Computed values

Formula & Symmetry & Case & Method & Remark & Result \\
\hline
tetragonal Hf$_{5}$Os$_{4}$Co & P4/mmm & under biaxial strain of +3% in the (001) plane & HSE06 & doubtful & N(E) within ~0.2 eV of E$_{F}$ 0.194 states/eV per atom \\
cubic RhPt$_{3}$ & Pm$\bar{3}$m & - & r2SCAN-L & - & N(E) within ~0.2 eV of E$_{F}$ 1.866 states/eV per atom; avg. Fermi velocity v$_{F}$ 3.276 10⁵ m/s \\
Cs2Cu2CrTe4 & C2/m & - & r2SCAN+rVV10 & - & N(E) within ~0.2 eV of E$_{F}$ 0.339 states/eV per atom; spin polarisation near the Fermi level 10.06 %; largest on-site spin moment 3.349 μB \\
LaRuPbSi & P21/m & +2% uniaxial strain along [010] & optB88-vdW & - & N(E) within ~0.2 eV of E$_{F}$ 0.395 states/eV per atom \\
FeB-type TiB & - & +1.5% uniaxial deformation along [100] & HSE06 & - & N(E) within ~0.2 eV of E$_{F}$ 0.336 states/eV per atom; E(ε) − E(0) 3.199 meV/atom; uniaxial tensile stress (negative in compression) 6.447 GPa \\
monoclinic Sn$_{3}$Se$_{4}$Te$_{2}$ & Cm & external pressure of 4.5 GPa & rev-vdW-DF2 & - & N(E) within ~0.2 eV of E$_{F}$ 0.406 states/eV per atom \\
trigonal Ni$_{2}$CuAl$_{3}$ & P3m1 & - & mBEEF & - & N(E) within ~0.2 eV of E$_{F}$ 0.409 states/eV per atom \\
tetragonal Co$_{3}$Pd$_{5}$ & P4/mmm & under biaxial strain of +3% in the (001) plane & PBEsol & - & N(E) within ~0.2 eV of E$_{F}$ 1.184 states/eV per atom; spin polarisation near the Fermi level -76.44 %; largest on-site spin moment 2.005 μB; E$_{MCA}$ (positive: easy axis, negative: easy plane) -0.089 meV/atom; uniaxial magnetocrystalline anisotropy constant K$_{u}$ (positive for easy axis) -1.067 MJ/m³; orbital magnetic moment μ$_{L}$ of the most magnetic species 0.105 μB \\
YTiPt6 & P4/mmm & +2.25% shear strain between [110] and [001] & PBEsol & - & N(E) within ~0.2 eV of E$_{F}$ 0.479 states/eV per atom; E(ε) − E(0) 2.962 meV/atom; shearing stress 2.687 GPa \\
orthorhombic Sr$_{4}$Al$_{5}$Ga & Amm2 & - & WC & - & N(E) within ~0.2 eV of E$_{F}$ 0.614 states/eV per atom \\
C15 LaNi2 & Fd-3m & - & HSEsol & - & N(E) within ~0.2 eV of E$_{F}$ 0.432 states/eV per atom \\
orthorhombic Os$_{2}$Fe$_{4}$GaSn & Amm2 & under biaxial strain of +1.2% in the (010) plane & PBEsol & - & N(E) within ~0.2 eV of E$_{F}$ 0.945 states/eV per atom; spin polarisation near the Fermi level -9.18 %; largest on-site spin moment 2.261 μB; E(ε) − E(0) 3.801 meV/atom; average in-plane stress (tensile positive) 3.932 GPa \\